First-principles data

AuRbSe [#63], strained +3% in shear between [001] and [010] by PBE -> strain energy Es 0.739 meV per atom, shear stress 0.221 GPa
ordered Ge0.875Si0.125 [#156], ε_[11-20] = -2.25%, uniaxial by r2SCAN -> strain energy Es 5.369 meV per atom, σ (uniaxial, tension positive) -3.494 GPa
Cs2CuNbSe4 [#70], ε_[001] = +4.5%, uniaxial by PBEsol -> strain energy Es 3.263 meV per atom, σ (uniaxial, tension positive) 0.724 GPa
zincblende cuprous bromide, ε_[111] = +1%, uniaxial by PBE+D3(BJ) -> strain energy Es 0.257 meV per atom, σ (uniaxial, tension positive) 0.356 GPa
CoNiPt2 [#47], (001)-plane biaxial strain: -4.5%, cell clamped out of plane by SevenNet-l3i5 (machine-learned potential) -> strain energy Es 99.85 meV per atom, mean in-plane stress σ∥ (positive = tensile) -30.52 GPa
ordered In0.5Ga0.5P [#156], +2.4% isotropic strain within the (0001) plane by PBEsol -> strain energy Es 11.99 meV per atom, mean in-plane stress σ∥ (positive = tensile) 3.474 GPa
Ca5Ge3H [I4/mcm], +2.25% shear strain between [100] and [001] by PBE+D3(BJ) -> strain energy Es 1.247 meV per atom, shear stress 0.785 GPa
Ni3Pt [#12], ε_[010] = +2%, uniaxial by MEAM (force field) -> strain energy Es 3.144 meV per atom, σ (uniaxial, tension positive) 3.617 GPa
MgZnO2 [Pmn21], -0.5% biaxial strain in the (001) plane by SevenNet-l3i5 (machine-learned potential) -> strain energy Es 0.269 meV per atom, mean in-plane stress σ∥ (positive = tensile) -0.667 GPa
cubic gallium(III) nitride, ε_[111] = +0.5%, uniaxial by Stillinger-Weber (force field) -> strain energy Es 0.276 meV per atom, σ (uniaxial, tension positive) 1.566 GPa
Al5Cu2NiRh2 [#12], ε_[010] = -1.6%, uniaxial by SevenNet-0 (machine-learned potential) -> strain energy Es 1.178 meV per atom, σ (uniaxial, tension positive) -1.660 GPa
AlBN2 [#115], -2% isotropic strain within the (100) plane by PET-OMAD-S+D3(BJ) (machine-learned potential) -> strain energy Es 13.23 meV per atom, mean in-plane stress σ∥ (positive = tensile) -13.75 GPa